{"compound": "amorphous HfO2 with 6.7 OH per nm²", "system": "HfCl4 adsorbed on a full inhibitor layer of p-toluidine (bound by toluidine + OH* → C7H8N* + H2O; 4.2 per nm²), less one molecule per cell,, 1.19 nm² cell", "method": "HSE06-D3(BJ)//r2SCAN+rVV10", "remark": "not checked against measurements; includes a rearrangement of the surface; it binds more strongly between the inhibitors; one patch of a glass that a learned potential made", "molecular adsorption energy, E(surface + molecule) − E(surface) − E(molecule) [eV]": -1.02}
{"compound": "methylated a-SiO2 (SiOCH model) with 2.8 Si-CH3 and 1.4 OH per nm²", "system": "reaction Ru(tmm)(CO)3 → Ru(tmm)(CO)2* + CO (Ru(tmm)(CO)3 = tricarbonyl(trimethylenemethane)ruthenium) at a full inhibitor layer of (tert-butyl)(dimethylamino)dimethylsilane (bound by SiMe2(tBu)(NMe2) + H* → SiC6H15* + C2H7N; 0.7 per nm²), 1.45 nm² cell", "method": "ωB97M-V//r2SCAN+rVV10", "remark": "not checked against measurements; a spectator ligand has slipped on or left its metal; from a constrained structure, not a true saddle; one patch of a glass that a learned potential made; the constraint may raise the top; the slab may have a lower form; the true top may be higher", "ETS relative to the separated reactants [eV]": 1.52, "ETS − EIS, with the adsorbed state as initial state (IS) [eV]": 2.14, "ETS(inhibited) − ETS(uninhibited), each at its best site [eV]": 0.40}
{"compound": "Cu(100), with half a layer of Cl in fourfold hollows (c(2×2))", "system": "tricarbonyl(trimethylenemethane)ruthenium adsorbed, 1.01 nm² cell, gas at 10 Pa", "method": "transition-state theory on r2SCAN+rVV10", "remark": "not checked against measurements", "log10 θ_mol,eq (fractional, non-reactive) at 250 °C": -9.2}
{"compound": "pristine (100) surface of TiN", "system": "full inhibitor layer of benzaldehyde (bound by benzaldehyde → benzaldehyde*), 1.78 nm² cell, 2.2 molecules per nm²", "method": "r2SCAN+rVV10", "remark": "some of the full layer's molecules are radicals", "electronic work function (eWF) [eV]": 3.71}
{"compound": "bare W(110)", "system": "reaction [C7H5O2]* + Hf(NMe2)4 → NMe2* + [C7H5O2]Hf(NMe2)3* (Hf(NMe2)4 = tetrakis(dimethylamido)hafnium) at a full inhibitor layer of benzoic acid (bound by PhCOOH → C7H5O2* + ½ H2; 2.0 per nm²), 1.48 nm² cell", "method": "r2SCAN+rVV10", "remark": "not checked against measurements", "ETS relative to the separated reactants [eV]": 1.57, "ETS − EIS, with the adsorbed state as initial state (IS) [eV]": 2.48, "energy of the adsorbed products relative to the separated reactants [eV]": -0.39}
{"compound": "amorphous Al2O3 with 7.2×10¹⁴ OH/cm²", "system": "reaction GaCl3 → GaCl2* + Cl* at a full inhibitor layer of aniline (bound by aniline + OH* → C6H6N* + H2O; 4.5 per nm²), less one molecule per cell,, 1.11 nm² cell, gas at 10 Pa", "method": "transition-state theory on optB88-vdW//r2SCAN+rVV10", "remark": "not checked against measurements; from a constrained structure, not a true saddle; one patch of a glass that a learned potential made; the slab has a lower form; the top may be a constrained point on the way into the layer; with estimated vibrations", "base-10 logarithm of the unimolecular rate constant from the adsorbed state in s⁻¹ at 250 °C": 10.4}
{"compound": "β-Si3N4(0001) with 6.0 OH and 6.0 NH per nm², carrying the product of O-H* + Ru(EtCp)(NC4H4) → O-Ru(EtCp)* + pyrrole", "system": "reaction Ru(EtCp)* + H2 → RuH(EtCp)* + H* (with that H on an atom that held the fragment), 1.50 nm² cell", "method": "ωB97M-V//r2SCAN+rVV10", "remark": "not checked against measurements; the slab has a lower form", "ETS − EIS, with the adsorbed state as initial state (IS) [eV]": 1.09, "ETS relative to the separated reactants [eV]": 0.51, "energy of the adsorbed products relative to the separated reactants [eV]": -0.21}
{"compound": "Ru(0001) (clean surface)", "system": "reaction C4H11OSi* → CH2* + C3H9OSi* at a full inhibitor layer of methoxytrimethylsilane (bound by SiMe3(OMe) → SiC4H11O* + ½ H2; 2.5 per nm²), 1.57 nm² cell", "method": "r2SCAN+rVV10", "remark": "an unconfirmed saddle; some of the layer's molecules broke further as it was packed", "Bader net atomic charge of the reacting Si at the saddle point [e]": 2.95, "Bader net atomic charge of the reacting C at the saddle point [e]": -1.07, "Bader net atomic charge of the reacting O at the saddle point [e]": -1.38}